{"formula": "Cu2ZnSiTe2S2", "sg": "C2", "xc": "Boltzmann equation in r2SCAN+rVV10", "share of the lattice thermal conductivity that is tunnelling between modes at 300 K by the Boltzmann equation in r2SCAN [%]": 1.21, "ratio of the best direction's lattice thermal conductivity to the worst's at 300 K by the Boltzmann equation in r2SCAN": 1.08, "lattice thermal conductivity in its worst direction at 300 K by the Boltzmann equation in r2SCAN [W/(m K)]": 5.88, "mean width of the phonons, as a share of their frequency, at 300 K by the Boltzmann equation in r2SCAN [%]": 2.10, "mean lattice thermal conductivity at 300 K by the Boltzmann equation in r2SCAN [W/(m K)]": 6.14}
{"formula": "SrGeN", "sg": "P4/nmm", "xc": "Boltzmann equation in r2SCAN", "share of the lattice thermal conductivity that is tunnelling between modes at 300 K by the Boltzmann equation in r2SCAN [%]": 3.00, "mean width of the phonons, as a share of their frequency, at 300 K by the Boltzmann equation in r2SCAN [%]": 2.00}
{"formula": "Cu₂InAlTe₄", "sg": "I4̄", "xc": "Boltzmann equation in r2SCAN", "share of the lattice thermal conductivity that is tunnelling between modes at 300 K by the Boltzmann equation in r2SCAN [%]": 0.96, "ratio of the lattice thermal conductivity in r2SCAN at 300 K in the best direction to that in the worst": 1.08, "lattice thermal conductivity in r2SCAN at 300 K in the worst direction [W/(m K)]": 7.07, "mean width of the phonons, as a share of their frequency, in r2SCAN at 300 K [%]": 1.2, "mean lattice thermal conductivity at 300 K by the Boltzmann equation in r2SCAN [W/(m K)]": 7.43}
{"formula": "SrMg₂Sb₂", "sg": "P3̄m1", "xc": "Boltzmann equation in r2SCAN", "share of the lattice thermal conductivity that is tunnelling between modes at 300 K by the Boltzmann equation in r2SCAN [%]": 0.97, "ratio of the best direction's lattice thermal conductivity to the worst's at 300 K by the Boltzmann equation in r2SCAN": 1.11, "lattice thermal conductivity in its worst direction at 300 K by the Boltzmann equation in r2SCAN [W/(m K)]": 7.05, "mean width of the phonons, as a share of their frequency, at 300 K by the Boltzmann equation in r2SCAN [%]": 0.94, "mean lattice thermal conductivity in r2SCAN at 300 K [W/(m K)]": 7.55}
{"formula": "Mg3Te2Se", "sg": "Cc", "xc": "Boltzmann equation in r2SCAN+rVV10", "share of the lattice thermal conductivity that is tunnelling between modes at 300 K by the Boltzmann equation in r2SCAN [%]": 1.20, "ratio of the best direction's lattice thermal conductivity to the worst's at 300 K by the Boltzmann equation in r2SCAN": 1.15, "lattice thermal conductivity in its worst direction at 300 K by the Boltzmann equation in r2SCAN [W/(m K)]": 7.85, "mean width of the phonons, as a share of their frequency, at 300 K by the Boltzmann equation in r2SCAN [%]": 0.77, "mean lattice thermal conductivity at 300 K by the Boltzmann equation in r2SCAN [W/(m K)]": 8.56}
{"formula": "In₅As₃S₃", "sg": "Pmm2", "xc": "Boltzmann equation in r2SCAN+rVV10", "share of the lattice thermal conductivity that is tunnelling between modes at 300 K by the Boltzmann equation in r2SCAN [%]": 2.00, "ratio of the best direction's lattice thermal conductivity to the worst's at 300 K by the Boltzmann equation in r2SCAN": 2.72, "lattice thermal conductivity in its worst direction at 300 K by the Boltzmann equation in r2SCAN [W/(m K)]": 2.32, "mean width of the phonons, as a share of their frequency, at 300 K by the Boltzmann equation in r2SCAN [%]": 1.70, "mean lattice thermal conductivity in r2SCAN with dispersion forces at 300 K [W/(m K)]": 4}
{"formula": "defect chalcopyrite cadmium gallium telluride", "xc": "Boltzmann equation in r2SCAN+rVV10", "share of the lattice thermal conductivity that is tunnelling between modes at 300 K by the Boltzmann equation in r2SCAN [%]": 1.00, "ratio of the best direction's lattice thermal conductivity to the worst's at 300 K by the Boltzmann equation in r2SCAN": 1.16, "lattice thermal conductivity in its worst direction at 300 K by the Boltzmann equation in r2SCAN [W/(m K)]": 3.32, "mean width of the phonons, as a share of their frequency, at 300 K by the Boltzmann equation in r2SCAN [%]": 1.00, "mean lattice thermal conductivity in r2SCAN with dispersion forces at 300 K [W/(m K)]": 3.49}
{"formula": "AlAsO3", "sg": "R-3", "xc": "Boltzmann equation in r2SCAN+rVV10", "share of the lattice thermal conductivity that is tunnelling between modes at 300 K by the Boltzmann equation in r2SCAN [%]": 0.95, "mean width of the phonons, as a share of their frequency, in r2SCAN with dispersion forces at 300 K [%]": 0.9, "mean lattice thermal conductivity at 300 K by the Boltzmann equation in r2SCAN [W/(m K)]": 37.88}
{"formula": "Mg2SnGeP4", "sg": "I-4", "xc": "Boltzmann equation in r2SCAN", "share of the lattice thermal conductivity that is tunnelling between modes at 300 K by the Boltzmann equation in r2SCAN [%]": 0.57, "ratio of the best direction's lattice thermal conductivity to the worst's at 300 K by the Boltzmann equation in r2SCAN": 1.09, "lattice thermal conductivity in r2SCAN at 300 K in the worst direction [W/(m K)]": 17.7, "mean width of the phonons, as a share of their frequency, at 300 K by the Boltzmann equation in r2SCAN [%]": 0.72, "mean lattice thermal conductivity at 300 K by the Boltzmann equation in r2SCAN [W/(m K)]": 18.29}
{"formula": "6H-carborundum", "observed": "thermal conductivity = 5 W/(cm K), or 500 W/(m K) (6H)", "xc": "Boltzmann equation in r2SCAN", "share of the lattice thermal conductivity that is tunnelling between modes at 300 K by the Boltzmann equation in r2SCAN [%]": 0.20, "ratio of the best direction's lattice thermal conductivity to the worst's at 300 K by the Boltzmann equation in r2SCAN": 1.57, "lattice thermal conductivity in its worst direction at 300 K by the Boltzmann equation in r2SCAN [W/(m K)]": 267.52, "mean width of the phonons, as a share of their frequency, at 300 K by the Boltzmann equation in r2SCAN [%]": 0.13, "mean lattice thermal conductivity in r2SCAN at 300 K [W/(m K)]": 369.8}
{"formula": "CuCdAlS₃", "sg": "Cm", "xc": "Boltzmann equation in r2SCAN", "share of the lattice thermal conductivity that is tunnelling between modes at 300 K by the Boltzmann equation in r2SCAN [%]": 1.63, "ratio of the best direction's lattice thermal conductivity to the worst's at 300 K by the Boltzmann equation in r2SCAN": 1.42, "lattice thermal conductivity in its worst direction at 300 K by the Boltzmann equation in r2SCAN [W/(m K)]": 4.84, "mean width of the phonons, as a share of their frequency, at 300 K by the Boltzmann equation in r2SCAN [%]": 3.09, "mean lattice thermal conductivity in r2SCAN at 300 K [W/(m K)]": 5.7}
{"formula": "Al₄SiC₄", "sg": "Pnma", "xc": "Boltzmann equation in r2SCAN", "share of the lattice thermal conductivity that is tunnelling between modes at 300 K by the Boltzmann equation in r2SCAN [%]": 4.20, "ratio of the best direction's lattice thermal conductivity to the worst's at 300 K by the Boltzmann equation in r2SCAN": 1.26, "lattice thermal conductivity in its worst direction at 300 K by the Boltzmann equation in r2SCAN [W/(m K)]": 16.13, "mean width of the phonons, as a share of their frequency, at 300 K by the Boltzmann equation in r2SCAN [%]": 1.74, "mean lattice thermal conductivity at 300 K by the Boltzmann equation in r2SCAN [W/(m K)]": 18.27, "mean lattice thermal conductivity in r2SCAN at 300 K in grains of 20 nm [W/(m K)]": 6.32}
{"formula": "CaAs2O6", "sg": "P63/mcm", "xc": "Boltzmann equation in r2SCAN", "share of the lattice thermal conductivity that is tunnelling between modes at 300 K by the Boltzmann equation in r2SCAN [%]": 2.52, "ratio of the best direction's lattice thermal conductivity to the worst's at 300 K by the Boltzmann equation in r2SCAN": 2.86, "lattice thermal conductivity in r2SCAN at 300 K in the worst direction [W/(m K)]": 8.35, "mean width of the phonons, as a share of their frequency, at 300 K by the Boltzmann equation in r2SCAN [%]": 0.83, "mean lattice thermal conductivity at 300 K by the Boltzmann equation in r2SCAN [W/(m K)]": 18.68}
{"formula": "AgInTeS", "sg": "I2₁2₁2₁", "xc": "Boltzmann equation in r2SCAN", "share of the lattice thermal conductivity that is tunnelling between modes at 300 K by the Boltzmann equation in r2SCAN [%]": 15.09, "ratio of the best direction's lattice thermal conductivity to the worst's at 300 K by the Boltzmann equation in r2SCAN": 1.37, "lattice thermal conductivity in r2SCAN at 300 K in the worst direction [W/(m K)]": 0.533, "mean width of the phonons, as a share of their frequency, at 300 K by the Boltzmann equation in r2SCAN [%]": 5.86, "mean lattice thermal conductivity at 300 K by the Boltzmann equation in r2SCAN [W/(m K)]": 0.63}
{"formula": "Ba₂W₂N₅", "sg": "C2/m", "xc": "Boltzmann equation in r2SCAN", "share of the lattice thermal conductivity that is tunnelling between modes at 300 K by the Boltzmann equation in r2SCAN [%]": 8.14, "mean width of the phonons, as a share of their frequency, at 300 K by the Boltzmann equation in r2SCAN [%]": 3.13}
{"formula": "C3S (Ca₃SiO₅)", "sg": "P6₃mc", "xc": "Boltzmann equation in r2SCAN", "share of the lattice thermal conductivity that is tunnelling between modes at 300 K by the Boltzmann equation in r2SCAN [%]": 11.49, "ratio of the best direction's lattice thermal conductivity to the worst's at 300 K by the Boltzmann equation in r2SCAN": 1.01, "lattice thermal conductivity in its worst direction at 300 K by the Boltzmann equation in r2SCAN [W/(m K)]": 3.54, "mean width of the phonons, as a share of their frequency, at 300 K by the Boltzmann equation in r2SCAN [%]": 2.50, "mean lattice thermal conductivity in r2SCAN at 300 K [W/(m K)]": 3.55}
{"formula": "HgGa₄Sb₄Te", "sg": "R3m", "xc": "Boltzmann equation in r2SCAN+rVV10", "share of the lattice thermal conductivity that is tunnelling between modes at 300 K by the Boltzmann equation in r2SCAN [%]": 3.30, "mean width of the phonons, as a share of their frequency, at 300 K by the Boltzmann equation in r2SCAN [%]": 2.97}
{"formula": "In₂GeTe", "sg": "I4̄2d", "xc": "Boltzmann equation in r2SCAN+rVV10", "share of the lattice thermal conductivity that is tunnelling between modes at 300 K by the Boltzmann equation in r2SCAN [%]": 1.84, "ratio of the best direction's lattice thermal conductivity to the worst's at 300 K by the Boltzmann equation in r2SCAN": 1.15, "lattice thermal conductivity in its worst direction at 300 K by the Boltzmann equation in r2SCAN [W/(m K)]": 4.88, "mean width of the phonons, as a share of their frequency, at 300 K by the Boltzmann equation in r2SCAN [%]": 1.04, "mean lattice thermal conductivity in r2SCAN with dispersion forces at 300 K [W/(m K)]": 5.37}
{"formula": "antifluorite dimagnesium germanide", "observed": "thermal conductivity = 6.6 W/(m K) (antifluorite, lattice part)", "xc": "Boltzmann equation in r2SCAN", "share of the lattice thermal conductivity that is tunnelling between modes at 300 K by the Boltzmann equation in r2SCAN [%]": 2.10, "ratio of the best direction's lattice thermal conductivity to the worst's at 300 K by the Boltzmann equation in r2SCAN": 1.00, "lattice thermal conductivity in its worst direction at 300 K by the Boltzmann equation in r2SCAN [W/(m K)]": 10.12, "mean width of the phonons, as a share of their frequency, at 300 K by the Boltzmann equation in r2SCAN [%]": 1.14, "mean lattice thermal conductivity at 300 K by the Boltzmann equation in r2SCAN [W/(m K)]": 10.12, "mean lattice thermal conductivity in r2SCAN at 300 K in grains of 20 nm [W/(m K)]": 5.02}
{"formula": "Cu2GaAlSe2S2", "sg": "C2", "xc": "Boltzmann equation in r2SCAN", "share of the lattice thermal conductivity that is tunnelling between modes at 300 K by the Boltzmann equation in r2SCAN [%]": 1.58, "ratio of the best direction's lattice thermal conductivity to the worst's at 300 K by the Boltzmann equation in r2SCAN": 1.15, "lattice thermal conductivity in its worst direction at 300 K by the Boltzmann equation in r2SCAN [W/(m K)]": 6.00, "mean width of the phonons, as a share of their frequency, at 300 K by the Boltzmann equation in r2SCAN [%]": 2.57, "mean lattice thermal conductivity in r2SCAN at 300 K [W/(m K)]": 6.4}
{"formula": "FeSi-type ruthenium monosilicide", "xc": "Boltzmann equation in r2SCAN", "share of the lattice thermal conductivity that is tunnelling between modes at 300 K by the Boltzmann equation in r2SCAN [%]": 1.05, "ratio of the best direction's lattice thermal conductivity to the worst's at 300 K by the Boltzmann equation in r2SCAN": 1.00, "lattice thermal conductivity in its worst direction at 300 K by the Boltzmann equation in r2SCAN [W/(m K)]": 16.02, "mean width of the phonons, as a share of their frequency, at 300 K by the Boltzmann equation in r2SCAN [%]": 0.65, "mean lattice thermal conductivity at 300 K by the Boltzmann equation in r2SCAN [W/(m K)]": 16.02, "mean lattice thermal conductivity in r2SCAN at 300 K in grains of 20 nm [W/(m K)]": 5.15}
{"formula": "orthorhombic magnesium silicon nitride", "sg": "Pna2₁", "observed": "thermal conductivity = 21.9 W/(m K) (ceramic)", "xc": "Boltzmann equation in r2SCAN", "share of the lattice thermal conductivity that is tunnelling between modes at 300 K by the Boltzmann equation in r2SCAN [%]": 0.53, "ratio of the best direction's lattice thermal conductivity to the worst's at 300 K by the Boltzmann equation in r2SCAN": 1.13, "lattice thermal conductivity in its worst direction at 300 K by the Boltzmann equation in r2SCAN [W/(m K)]": 53.65, "mean width of the phonons, as a share of their frequency, in r2SCAN at 300 K [%]": 0.4, "mean lattice thermal conductivity in r2SCAN at 300 K [W/(m K)]": 58.3}
{"formula": "orthorhombic gadolinium disilicate", "sg": "Pnma", "xc": "Boltzmann equation in r2SCAN", "share of the lattice thermal conductivity that is tunnelling between modes at 300 K by the Boltzmann equation in r2SCAN [%]": 7.03, "mean width of the phonons, as a share of their frequency, at 300 K by the Boltzmann equation in r2SCAN [%]": 1.80}
{"formula": "GeSi₃Te₄", "sg": "R3m", "xc": "Boltzmann equation in r2SCAN+rVV10", "share of the lattice thermal conductivity that is tunnelling between modes at 300 K by the Boltzmann equation in r2SCAN [%]": 4.43, "mean width of the phonons, as a share of their frequency, in r2SCAN with dispersion forces at 300 K [%]": 1.7}